Calculated properties

With hybrid DFT (HSE06), we obtain for interstitial C near the interface of SiO2 on 4H-SiC(1-100) (1.1 Å into the amorphous SiO2 from interface 1, bonded to 1 C + 1 O at charge +2, bonded to 1 O at charge -2) (remark: one site in one model; one charge is only metastable; includes a wider rearrangement of the stack; its rebonding leaves an atom further out short of a bond; this method missed its lab check; includes rebonding) a fixed-geometry +2 → +1 level above the valence-band edge of 4H-SiC of 2.98 eV, a lattice relaxation energy following the vertical +2 → +1 transition of 3.17 eV and a mass-weighted atomic displacement on charge capture or emission, ΔQ (+2/+1) of 4.9 amu^½ Å.